regular Si-Si bond with added F near the interface of SiO2 on Si(001), in the amorphous SiO2, 0.2 Å away from interface 2 | HSE (remark: one site in one model; not checked against measurements) | passivation energy relative to F2 molecules (negative if exothermic) with the Fermi level at Si midgap -2.73 eV | E(products) − E(reactants) for passivation by HF yielding 1/2 H2, with εF at silicon midgap 0.17 eV
O vacancy with added F near the amorphous HfO2/amorphous InGa3Zn2O8 interface, in the amorphous HfO2, 5.8 Å away from interface 1 | HSE (remark: one site in one model; a lower structure may be missing; not checked against measurements) | energy of reaction for passivation, atoms referenced to F2 molecules, Fermi energy at midgap of a-InGa3Zn2O8 (negative = exothermic) -2.85 eV | E_reaction (passivation by HF, −1/2 H2) at EF = E_midgap of a-InGa3Zn2O8, negative for exothermic 0.05 eV
Ga dangling bond (backed by three As) with added F near the interface of Al2O3 on In0.5Ga0.5As(110), depth 0.8 Å in In0.5Ga0.5As, interface 2 = lower (110) In0.5Ga0.5As face meeting Al2O3 | HSE (remark: one site in one model; the site was built around H, so may be tight; a lower structure may be missing; a nearby site is lower; a lower state of another sort isn't counted; not checked against measurements) | passivation reaction energy relative to F2 molecules, with the Fermi level at In0.5Ga0.5As midgap (negative if exothermic) -3.52 eV | passivation reaction energy (negative if exothermic) from HF, releasing 1/2 H2 (Fermi level at mid-gap of In0.5Ga0.5As) -0.61 eV
an O vacancy with added F near the interface of amorphous Al2O3 on amorphous InGaZnO4, 1.4 Å into the amorphous Al2O3 from interface 2 | HISS (remark: one site in one model; a nearby site is lower; a lower state of another sort isn't counted; a lower structure may be missing; not checked against measurements) | energy of reaction for passivation, atoms referenced to F2 molecules, Fermi energy at midgap of a-InGaZnO4 (negative = exothermic) -3.73 eV | E_reaction (passivation by HF, −1/2 H2) at EF = E_midgap of a-InGaZnO4, negative for exothermic -0.69 eV
O vacancy with added F near the amorphous HfO2/amorphous InGaZn4O7 interface, in the amorphous InGaZn4O7, 0.9 Å away from interface 2 | HSE (remark: one site in one model; a nearby site is lower; a lower state of another sort isn't counted; a lower structure may be missing; not checked against measurements) | energy of reaction for passivation, atoms referenced to F2 molecules, Fermi energy at midgap of a-InGaZn4O7 (negative = exothermic) -4.66 eV | E_reaction (passivation by HF, −1/2 H2) at EF = E_midgap of a-InGaZn4O7, negative for exothermic -1.75 eV
O vacancy with added F near the amorphous SiO2/amorphous InGaZnO4 interface, in the amorphous InGaZnO4, 3.1 Å away from interface 2 | r²SCAN (remark: one site in one model; a lower structure may be missing; not checked against measurements) | energy of reaction for passivation, atoms referenced to F2 molecules, Fermi energy at midgap of a-InGaZnO4 (negative = exothermic) -4.16 eV | E_reaction (passivation by HF, −1/2 H2) at EF = E_midgap of a-InGaZnO4, negative for exothermic -1.34 eV
O vacancy with added F near the amorphous Al2O3/amorphous In3GaZn2O8 interface, in the amorphous Al2O3, 2.2 Å away from interface 1 | r²SCAN (remark: one site in one model; a nearby site is lower; a lower state of another sort isn't counted; a lower structure may be missing; not checked against measurements) | energy of reaction for passivation, atoms referenced to F2 molecules, Fermi energy at midgap of a-In3GaZn2O8 (negative = exothermic) -4.29 eV | E_reaction (passivation by HF, −1/2 H2) at EF = E_midgap of a-In3GaZn2O8, negative for exothermic -1.47 eV
a Si dangling bond (backed by three O) with added F near the interface of SiO2 on the polar faces of 4H-SiC, 4.6 Å into the amorphous SiO2 from interface 1, the Si face, (0001), of 4H-SiC against SiO2 | HSE (remark: one site in one model; the site was built around H, so may be tight; a lower structure may be missing; not checked against measurements) | passivation reaction energy referenced to F2 molecules, with the Fermi level at midgap of 4H-SiC (negative = exothermic) -5.62 eV | passivation reaction energy (negative if exothermic) from HF, releasing 1/2 H2 (Fermi level at mid-gap of 4H-SiC) -2.72 eV